First-principles data

At the ωB97M-V//ωB97X-D3(BJ) level, gaseous PH(hmds) (name: (bis(trimethylsilyl)amido)hydridophosphorus) (remark: not checked against measurements) shows an AEA of 1.17 eV.

According to B2GP-PLYP-D3(BJ)//ωB97X-D3(BJ), gaseous WCp2 (name: bis(cyclopentadienyl)tungsten) (remark: this method's mean absolute error is over its lab check's limit) has an AEA of 0.56 eV.